DFT results

Compound	System	Functional	Remark	Result
amorphous In-Zn oxide (In:Zn = 1:3)	O atom (bonded to 2 In and 2 Zn at 1.99 to 2.18 Å) (the higher in coupling of 2 such), defect-free, quenched sample 3	LAK on r2SCAN geometries	such values missed their lab check; a learned potential made the glass	¹⁷O quadrupolar coupling constant C_Q 1.54 MHz
amorphous oxide with a metal composition of In:Ga:Zn = 2:1:1	O atom (bonded to 1 In and 2 Ga; 2.82 Å from the defect) at an O vacancy holding two H (charge 0; as two H on metals; the missing O was bonded to 3 In and 1 Zn; nearest metals In at 2.0 Å, In at 2.2 Å, In at 2.3 Å, Zn at 3.1 Å and Ga at 3.6 Å)	HSE06 on r2SCAN geometries	such values missed their lab check; a learned potential made the glass	¹⁷O quadrupolar coupling constant C_Q 5.04 MHz
amorphous InGaZnO4 (cooled at 3 K/ps)	O atom (bonded to 2 In and 1 Ga; 3.36 Å from the defect) at an O vacancy (charge 0; the missing O was bonded to 2 Ga and 1 Zn; nearest metals Ga at 1.4 Å, Zn at 1.4 Å, Ga at 2.1 Å, Zn at 3.5 Å and Zn at 3.6 Å)	LAK on r2SCAN geometries	such values missed their lab check; a learned potential made the glass	¹⁷O quadrupolar coupling constant C_Q 3.42 MHz
amorphous In-Ga-Zn oxide (In:Ga:Zn = 1:1:4)	O atom (bonded to 1 In, 1 Ga and 2 Zn at 1.93 to 2.22 Å), defect-free, quenched sample 3	r2SCAN	such values missed their lab check; a learned potential made the glass	¹⁷O quadrupolar coupling constant C_Q -3.14 MHz; asymmetry ηQ of the quadrupole coupling tensor 0.33
amorphous oxide with a metal composition of In:Ga:Zn = 2:2:1	O atom (bonded to 2 In, 1 Ga and 1 Zn; 3.40 Å from the defect) at interstitial H (charge -1; as a hydroxyl; nearest metals In at 2.5 Å, Zn at 2.5 Å, In at 2.9 Å, Zn at 3.0 Å and In at 3.2 Å)	HSE06 on r2SCAN geometries	such values missed their lab check; a learned potential made the glass; metals trap two of the electrons, and in HSE06 such forms are almost never as stable as charge +1; includes a lasting rearrangement of the glass; the sign means little, as η is near 1	¹⁷O quadrupolar coupling constant C_Q 3.28 MHz
amorphous InGaO_x (In/Ga = 1/1)	O atom (bonded to 1 In and 2 Ga; 3.62 Å from the defect) at interstitial H (charge -1; as a hydroxyl; nearest metals In at 2.6 Å, In at 2.7 Å, Ga at 2.8 Å, In at 2.8 Å and In at 3.0 Å)	LAK on r2SCAN geometries	such values missed their lab check; a learned potential made the glass; the structure isn't a minimum in HSE06; metals trap two of the electrons, and in HSE06 such forms are almost never as stable as charge +1; includes a lasting rearrangement of the glass	¹⁷O quadrupolar coupling constant C_Q 4.88 MHz
amorphous oxide with a metal composition of In:Ga:Zn = 1:3:6	O atom (bonded to 1 Ga and 3 Zn; to 1 Ga and 2 Zn without the defect; 3.78 Å from the defect) at an O vacancy holding one H (charge -1; as H on metal; the missing O was bonded to 2 Ga and 1 Zn; nearest metals Ga at 1.8 Å, Zn at 2.0 Å, Ga at 2.4 Å, Zn at 2.5 Å and Zn at 3.1 Å)	LAK on r2SCAN geometries	such values missed their lab check; a learned potential made the glass; it may ionize in a larger cell; metals trap two of the electrons, and in HSE06 such forms are almost never as stable as charge +1; the sign means little, as η is near 1	¹⁷O quadrupolar coupling constant C_Q 2.41 MHz
amorphous oxide with a metal composition of In:Ga:Zn = 1:3:2	O atom (bonded to 2 Ga and 1 Zn; 3.84 Å from the defect) at interstitial H (charge -1; as H on metal; nearest metals In at 1.8 Å, Zn at 2.0 Å, In at 2.8 Å, Ga at 2.9 Å and Zn at 3.2 Å)	r2SCAN	such values missed their lab check; a learned potential made the glass; usually not the lowest form at this charge	¹⁷O quadrupolar coupling constant C_Q -2.71 MHz; asymmetry ηQ of the quadrupole coupling tensor 0.51
amorphous oxide with a metal composition of In:Ga:Zn = 3:2:1	O atom (bonded to 3 In at 2.10 to 2.15 Å), defect-free, quenched sample 2	HSE06 on r2SCAN geometries	such values missed their lab check; a learned potential made the glass	¹⁷O quadrupolar coupling constant C_Q 4.91 MHz
amorphous GaZnO_x (Ga/Zn = 1/5)	O atom (bonded to 1 Ga and 3 Zn; 3.82 Å from the defect) at interstitial H (charge +1; as a hydroxyl; nearest metals Zn at 2.3 Å, Zn at 2.4 Å, Zn at 2.5 Å, Zn at 2.7 Å and Zn at 3.0 Å)	HSE06 on r2SCAN geometries	such values missed their lab check; a learned potential made the glass	¹⁷O quadrupolar coupling constant C_Q 3.51 MHz
amorphous oxide with a metal composition of In:Ga:Zn = 3:1:2	O atom (bonded to 3 In and 1 Ga; 3.74 Å from the defect) at interstitial H (charge -1; as a hydroxyl; nearest metals In at 2.3 Å, In at 2.4 Å, In at 2.4 Å, In at 2.8 Å and In at 2.9 Å)	HSE06 on r2SCAN geometries	such values missed their lab check; a learned potential made the glass; it may ionize in a larger cell; metals trap two of the electrons, and in HSE06 such forms are almost never as stable as charge +1	¹⁷O quadrupolar coupling constant C_Q -3.04 MHz
amorphous In-Zn oxide (In:Zn = 1:2)	O atom (bonded to 1 In and 3 Zn; 2.66 Å from the defect) at an O vacancy holding two H (charge 0; as two H on metals; the missing O was bonded to 2 In and 2 Zn; nearest metals Zn at 1.9 Å, In at 2.1 Å, In at 2.2 Å, Zn at 3.0 Å and Zn at 3.3 Å)	HSE06 on r2SCAN geometries	such values missed their lab check; a learned potential made the glass	¹⁷O quadrupolar coupling constant C_Q 1.59 MHz
amorphous oxide with a metal composition of In:Ga:Zn = 5:1:6	O atom (bonded to 3 In and 1 Ga; 2.72 Å from the defect) at an O vacancy (charge 0; the missing O was bonded to 2 In, 1 Ga and 1 Zn; nearest metals Ga at 1.6 Å, In at 1.8 Å, Zn at 2.3 Å, In at 2.7 Å and In at 3.5 Å)	HSE06 on r2SCAN geometries	such values missed their lab check; a learned potential made the glass; the sign means little, as η is near 1	¹⁷O quadrupolar coupling constant C_Q 1.40 MHz
amorphous-phase Ga2O3	O atom (of a hydroxyl; neighbours Ga at 1.87 Å (which has 4 O), Ga at 1.89 Å (4 O); H at 0.975 Å; 0.98 Å from the defect) at an O vacancy holding two H (charge +2; as one H on metal and a hydroxyl; the missing O was bonded to 3 Ga; nearest metals Ga at 1.8 Å, Ga at 1.9 Å, Ga at 2.4 Å, Ga at 3.1 Å and Ga at 3.5 Å)	r2SCAN	such values missed their lab check; a learned potential made the glass; the sign means little, as η is near 1	¹⁷O quadrupolar coupling constant C_Q 5.50 MHz; asymmetry ηQ of the quadrupole coupling tensor 0.94
amorphous In-Ga-Zn oxide (In:Ga:Zn = 4:2:3)	O atom (bonded to 3 In and 1 Zn at 2.03 to 2.31 Å), defect-free, quenched sample 1	r2SCAN with semicore states	such values missed their lab check; a learned potential made the glass	¹⁷O quadrupolar coupling constant C_Q 2.70 MHz
amorphous oxide with a metal composition of In:Ga:Zn = 4:1:1	O atom (bonded to 3 In and 1 Zn; 3.20 Å from the defect) at interstitial H (charge +1; as a hydroxyl; nearest metals Ga at 2.5 Å, In at 2.5 Å, In at 2.5 Å, Zn at 2.7 Å and In at 3.3 Å)	HSE06 on r2SCAN geometries	such values missed their lab check; a learned potential made the glass	¹⁷O quadrupolar coupling constant C_Q -1.32 MHz